Simulation summary

Task: estimate the r2SCAN meta-GGA result for an In atom (bonded to 6 O; 3.82 Å from the defect) at interstitial H (charge -1; as H on metal; nearest metals In at 1.8 Å, Zn at 1.9 Å, In at 2.8 Å, Zn at 2.9 Å and In at 2.9 Å) in amorphous In-Zn oxide (In:Zn = 5:1) (remark: not checked against measurements; a learned potential made the glass; usually not the lowest form at this charge; without the cell's charged background, about 0.2 eV higher per unit of positive charge; with the core hole its sign may differ).
Answer: ΔEB(In 1s, initial state) with respect to the pristine-film In average -0.32 eV and defect-induced initial-state shift in the In 1s binding energy of the same atom -0.27 eV

Q: What does r2SCAN meta-GGA give for the P–Mg complex (P_Si–Mg_Si) in 4H-CSi in P6_3mc (4H polytype, charge -1, C1 symmetry, atom: the defect's P, with 4 C as neighbours)?
A: The ωE (stiffest axis, all other atoms clamped) is 563 cm-1, the ν̃_E (intermediate-stiffness axis, all other atoms fixed) is 503 cm-1 and the single-atom vibrational frequency in the softest direction with all other atoms frozen is 498 cm-1.